Computed values

Within r2SCAN-D4/SMD//B3LYP-D4, hydrolysis of SiF3–NHBH2 (a cluster mimicking SiBN) at the Si–N bond promoted by H3PO4(aq) (3 further explicit waters, etchant at 1 mol/L, associative path) (remark: this method missed its lab check; the change with temperature is unreliable; ωB97M-V's Si-N barriers are far below those from measured etch rates) is found to have a log₁₀(k_TST/s⁻¹) per bond (80 °C, [etchant] = 1 M) of 3.4 and a log₁₀(k_TST/s⁻¹) per bond (160 °C, [etchant] = 1 M) of 3.1.